Calculated properties

Task: estimate the LDA result for CsTlSe₂ [I4/mcm].
Answer: ΔH_f -0.79 eV atom⁻¹

Task: estimate the r2SCAN+rVV10 result for the point defect Ga_{Co} in CaF2-type CoSi₂ (1/8 substitution).
Answer: mean density of states in a window of roughly ±0.4 eV centred on E_F 0.213 states/eV per atom

Q: What does r2SCAN give for InGa₂P₂Sb(010) [Imm2] (10.3-Å-thick slab)?
A: The mean nearest-neighbour (NN) spacing is 2.454 Å, the extent of the slab's atomic coordinates along the surface normal is 9.136 Å and the shortest interatomic distance d_min is 2.338 Å.

Q: What does r2SCAN give for BaFeRhAs₂(100) [I4̄m2] (4.0-Å-thick slab)?
A: The mean nearest-neighbour (NN) spacing is 2.555 Å, the extent of the slab's atomic coordinates along the surface normal is 3.680 Å and the shortest interatomic distance d_min is 2.343 Å.